First-principles data

When a neutral Mo vacancy in MoNbSe4 (P-6m2) (24-atom cell) is calculated with r2SCAN+D3(BJ), the average outward breathing displacement of the defect's nearest neighbours is 0.026 Å and the maximum change in position of a host atom is 0.063 Å.
We ran PBE on the (110) face of bunsenite (nickel(II) oxide) (4.5 Å film) (remark: not the ground state; doubtful) and found that its magnetic moment is 0.07 μB/atom.